DFT results

| Formula | Space group | Method | Remark | Maximum zone-center phonon frequency (no LO-TO splitting) [cm⁻¹] |
|---|---|---|---|---|
| HfZn$_5$ | Cmmm | PET-MAD-S 1.6 (machine-learned potential) | without LO-TO splitting | 196 |
| Ni3ZnC | Pm-3m | HSE06 | without LO-TO splitting | 548 |